Simulation summary

| crystal | symmetry | case | functional | remark | highest optical phonon frequency at Γ [cm^-1] |
|---|---|---|---|---|---|
| hexagonal YSi2 | - | +2.4% axial strain in the [1-100] direction | LDA | without LO-TO splitting | 446 |
| Li2Na2HfTe4 | C222 | - | PBEsol | without LO-TO splitting | 460 |
| Al3BN2P2 | P-4m2 | - | PBEsol | without LO-TO splitting | 717 |
| ScGaN2 | R-3m | - | PBEsol | without LO-TO splitting | 638 |